First-principles data

Formula	Space group	Case	Theory	Remark	Result
CaF₂(110) [Fm3̄m] grown on BaSrTi₂O₆(100) [I4mm] [perovskite (110)]	-	-	r2SCAN+rVV10 with HSE06 band edges	-	valence offset (film less substrate) -3.61 eV; conduction offset (film less substrate) 2.57 eV
ZnRh₂O₄(100) [Fd3̄m] grown on Ga₂O₃(100) [C2/m]	-	-	r2SCAN+rVV10 with HSE06 band edges	-	valence offset (film less substrate) 1.24 eV; conduction offset (film less substrate) 0.0105 eV
CuGaO₂(011̄2) [R3̄m] grown on PbZrO₃(001) [Pbam]	-	-	r2SCAN+rVV10 with HSE06 band edges	-	valence offset (film less substrate) 1.48 eV; conduction offset (film less substrate) 0.383 eV
chalcopyrite BeSiAs₂	I4̄2d, no. 122	-	DFT-r2SCAN	-	electronic permittivity by r2SCAN 9.63
Al3Sc(111) on NaCl(110) (rock salt structure)	-	-	r2SCAN+rVV10	-	spacing 2.81 Å
Fm-3m TaN(100) on I-4 Cu2ZnGeTe4(001)	-	-	r2SCAN+rVV10	this method failed a lab check: work of separation	work of separation 1.10 J/m²
ThNiAs2	P4/nmm	(102) surface	DFT-r2SCAN	-	surface energy 1.1 J/m²
P63/mmc Mg(0001) on P63/mcm Ti5Si3(0001)	-	-	r2SCAN+rVV10	-	work of separation 1.85 J/m²; shortest distance across 2.62 Å; contact potential -0.515 eV
Au(111) [Fm3̄m]/CaMoO₄(112) [I4₁/a] interface	-	-	r2SCAN+rVV10	-	shortest distance across 2.31 Å; interface dipole 0.323 eV
SnF₄(001) [I4/mmm]/InGaAs₂(001) [P4̄m2] [zincblende (100)] interface	-	-	r2SCAN+rVV10	-	work of separation 0.580 J/m²; shortest distance across 2.34 Å; interface dipole 2.46 eV
Cs₂P₃(001) [Fmmm] grown on CsCl(110) [Pm3̄m]	-	-	r2SCAN+rVV10 with HSE06 band edges	-	valence offset (film less substrate) 4.54 eV; conduction offset (film less substrate) -0.662 eV
GaN with an a-Hf₀.₇Y₀.₃O₁.₈₅ overlayer	-	-	r2SCAN with hybrid band edges	a learned potential made the glass; this method failed a lab check: barrier for electrons	electron barrier 1.86 eV
CuAlS₂(110) [I4̄2d]/YBO₃(100) [Cmcm] interface	-	-	r2SCAN+rVV10	-	work of separation 1.22 J/m²; shortest distance across 1.78 Å; interface dipole 2.53 eV
junction between Al₀.₁₈₇₅Ga₀.₈₁₂₅As and Si₀.₀₉₃₇₅Ge₀.₉₀₆₂₅ on a (110) Ge substrate	-	-	HSE06 + spin-orbit coupling	this method failed a lab check: barrier for electrons	electron barrier from the first layer into the second -0.113 eV
HfO₂(001) (baddeleyite type)/CuAu(101) interface	-	-	r2SCAN+rVV10	this method failed a lab check: a work of adhesion's change between two substrates	work of separation 1.05 J/m²; work of adhesion (at most twice the metal's surface energy) 1.05 J/m²; contact angle 105 degrees
CaF₂(110) [Fm3̄m]/Ca₃SiO(100) [Pnma] interface	-	-	r2SCAN+rVV10	-	work of separation 1.14 J/m²; shortest distance across 2.21 Å; interface dipole -0.790 eV
GaN with an a-Al₂Mg₂O₅ overlayer	-	-	r2SCAN with hybrid band edges	a learned potential made the glass	hole barrier 1.55 eV
SrBi₂Ta₂O₉(110) [Cmc2₁]/SrF₂(110) [Fm3̄m] interface	-	-	r2SCAN+rVV10	-	work of separation 1.09 J/m²; shortest distance across 2.07 Å; interface dipole 1.54 eV
Na₃OCl(110) [Pm3̄m]/TiS₂(0001) [P3̄m1] interface	-	-	r2SCAN+rVV10	-	work of separation 0.557 J/m²; shortest distance across 2.64 Å; interface dipole -2.90 eV
PbTi₃O₇(100) [P2₁/m]/Si₃N₄(101̄0) [P31c] interface	-	-	r2SCAN+rVV10	-	work of separation 2.23 J/m²; shortest distance across 1.64 Å; interface dipole -1.29 eV
VFeSb(110) [F4̄3m] grown on GaAs(110) [F4̄3m]	-	-	r2SCAN+rVV10 with HSE06 band edges	-	valence offset (film less substrate) 0.354 eV; conduction offset (film less substrate) 0.493 eV
Fm-3m Co2FeAl(110) on I4/mcm Fe2B(101)	-	-	r2SCAN+rVV10	-	work of separation 4.21 J/m²; shortest distance across 2.10 Å; contact potential 0.632 eV
bilayer with PbFI on top of InSe	-	-	r2SCAN+rVV10 with HSE06 band edges	this method failed a lab check: barrier for holes	hole barrier from the lower sheet into the upper 0.466 eV
Rh(110) [Fm3̄m]/InBr(110) [Cmcm] interface	-	-	r2SCAN+rVV10	this method failed a lab check: work of separation	work of separation 1.91 J/m²